1. Nb (space group Im-3m), Cu on Nb's site at the top of the slip by 1/2[1-11] on (110): DFT (r2SCAN) (remark: not checked against measurements) segregation energy (on the site nearest the fault plane, negative if bound) -0.022 eV, change in the fault energy per 1% of sites (estimated for a dilute random solution) 3.6 mJ/m²
2. GaN (space group P6₃mc), sulfur on a nitrogen site at an I1-type (0001) stacking fault, charge state +1: PBEsol on r2SCAN geometries (remark: not checked against measurements) segregation energy (on the site nearest the fault plane, negative if bound, from the side of the polar fault on which the guest's energy is lower) 0.035 eV, segregation energy (on the lowest site near the fault, negative if bound, from the side of the polar fault on which the guest's energy is lower) -0.012 eV
3. GaSb (space group F4̄3m), Ge_Ga at the (111) CTB, twinned by rotation, not reflection, net charge +1: PBEsol on r2SCAN geometries (remark: not checked against measurements) segregation energy (on the site nearest the fault plane, negative if bound, from the side of the polar fault on which the guest's energy is lower) -0.019 eV
4. ZnO (space group P63mc), As on O's site at the prismatic stacking fault on (11-20), with a shift of 1/2[1-101], charge -1: PBEsol on r2SCAN geometries (remark: not checked against measurements) segregation energy (on the site nearest the fault plane, negative if bound) -0.437 eV